Computed values

- orthorhombic Nb2CN (Imm2): PBE enthalpy of formation -0.82 eV per atom
- tetragonal NbSnPb2O6 (P4/mmm): SevenNet-0 (machine-learned potential) enthalpy of formation -1.68 eV per atom
- monoclinic Cs2O6IBr (Cm): revPBE+D3(BJ) enthalpy of formation -0.98 eV per atom
- monoclinic Au3TlS2 (C2/m): PBE enthalpy of formation -0.08 eV per atom
- orthorhombic SnGa2V5 (Fmmm): PBE enthalpy of formation -0.12 eV per atom
- BaAl2SnO6 (R32): PBE (remark: doubtful: it includes the strain energy of another functional's geometry) enthalpy of formation -2.26 eV per atom
- rhombohedral Cs2FCl (R-3m): PET-MAD-S 1.6 (machine-learned potential) enthalpy of formation -2.55 eV per atom
- tetragonal PtRhW6 (P4/mmm): PBE (remark: doubtful: it includes the strain energy of another functional's geometry) enthalpy of formation 0.08 eV per atom
- rhombohedral ZrHf4CN4 (R3m): PBEsol enthalpy of formation -1.81 eV per atom
- orthorhombic TaCuAgPt (Pmmm): r²SCAN (remark: doubtful: it includes the strain energy of another functional's geometry) enthalpy of formation 0.02 eV per atom
- orthorhombic MoCrN2 (Pmm2): MACE-MPA-0 (machine-learned potential) enthalpy of formation -0.39 eV per atom
- rhombohedral ZnSnS2 (R3m): LDA enthalpy of formation -0.53 eV per atom
- trigonal Bi2Mg2Sr (P-3m1): PET-OMat-S (machine-learned potential) enthalpy of formation -0.56 eV per atom
- monoclinic MoSeTe (Pm): PBE+D3(BJ) enthalpy of formation -0.39 eV per atom
- rhombohedral CdB2HfO6 (R-3): r2SCAN+rVV10 (remark: doubtful: it includes the strain energy of another functional's geometry) enthalpy of formation -2.83 eV per atom
- cubic ZnOsYLu (F-43m): PBE enthalpy of formation -0.34 eV per atom
- tetragonal AgYTe2 (P-42_1m): r²SCAN enthalpy of formation -1.11 eV per atom
- monoclinic Pt5PdGeSi5 (Pm): PBEsol (remark: doubtful: it includes the strain energy of another functional's geometry) enthalpy of formation -0.61 eV per atom
- WAl2NbCo8 (P3m1): PBEsol enthalpy of formation -0.20 eV per atom
- orthorhombic PbO (lead(II) oxide) (Cmce): MACE-MPA-0 (machine-learned potential) (remark: doubtful: it includes the strain energy of another functional's geometry) enthalpy of formation -1.20 eV per atom [measured: PbO (phase not stated): formation enthalpy = -217.32 kJ/mol (298.15 K)]
- trigonal Zn2CaN2 (P-3m1): PBE enthalpy of formation -0.65 eV per atom
- hexagonal ordered Ge0.75Si0.25 (P-6m2): PET-OMat-S (machine-learned potential) enthalpy of formation 0.02 eV per atom
- hexagonal MoP (molybdenum phosphide) (P6_3/mmc): PBEsol (remark: doubtful) enthalpy of formation -0.74 eV per atom
- orthorhombic ZrSSe (I2_12_12_1): LDA (remark: doubtful: it relaxed to a cell whose proportions differ from the given one's by over 8%) enthalpy of formation -1.15 eV per atom